Calculations on NaCaF3 in Pnma with r²SCAN yield a volume of 14.3 Å³ per atom. Calculations on Ag2 Sc1 Sn1 in P4/mmm with r²SCAN yield a volume of 19.9 Å³ per atom.